Q: What does DFT-r2SCAN give for tetragonal MgCo4In6 (I-42m)?
A: The mean Bader charge on magnesium atoms is 1.46 e, the mean Bader charge on cobalt atoms is -0.41 e and the mean Bader charge on indium atoms is 0.03 e.

Task: estimate the DFT-r2SCAN result for tetragonal Sc2CoAu (P4/mmm).
Answer: mean Bader charge on scandium atoms 1.53 e, mean Bader charge on cobalt atoms -1.49 e and mean Bader charge on gold atoms -1.56 e

Q: What does DFT-r2SCAN give for tetragonal Sr2Pd4GaSi3 (P-4m2)?
A: The abs(CQ) for Ga is 10.9 MHz and the maximum gallium nuclear quadrupole resonance (NQR) frequency is 5.46 MHz.

Task: estimate the DFT-r2SCAN result for orthorhombic VO2F (vanadium dioxide fluoride) (P212121).
Answer: mean Bader atomic volume of vanadium 7.1 Å3, mean Bader atomic volume of oxygen 15.1 Å3 and mean Bader atomic volume of fluorine 16.6 Å3

Task: estimate the DFT-HSE06 result for tetragonal Mg4MnTe5 (I-4).
Answer: computed electronic band gap 3.3 eV

Q: What does DFT-r2SCAN give for monoclinic Cs2Cu2HfS4 (C2/m)?
A: The mean atomic volume is 23 Å³/atom.

Task: estimate the r²SCAN+rVV10 result for triclinic C10H10N6 (P-1).
Answer: NN C–H separation 1.08 Å, NN C–N separation 1.33 Å and smallest nitrogen–nitrogen separation d_min 1.35 Å

Task: estimate the DFT-r2SCAN result for Sc3Sn7 (Cmmm).
Answer: ρ × λ (worst axis) 36.8 ×10⁻¹⁶ Ω m²